DFT results

Formula & Space group & System & Theory & Magnetization M [μB per atom] \\
\hline
hexagonal ScCo$_3$P$_2$ & P6/mmm & sheared by +3.6% between the [1$\bar{1}$00] and [0001] axes & r2SCAN & 0.02 \\